Computed values

Calculations on ThNiSn (space group F-43m) with HSE06 with spin-orbit coupling yield an energy gap E_g from the HSE06 hybrid functional with spin–orbit interaction of 0.19 eV, a HSE06 spin-splitting energy ΔE at the VBM of 0.000 meV, a linear spin-splitting coefficient at the valence band maximum (HSE06) of 0.04 eV Å, a Rashba contribution to the spin texture at the valence band edge (HSE06) of 0.00 %, a conduction-band-edge spin splitting calculated with HSE06 of 0.000 meV and a valley splitting at the valence band maximum (HSE06) of 0.000 meV.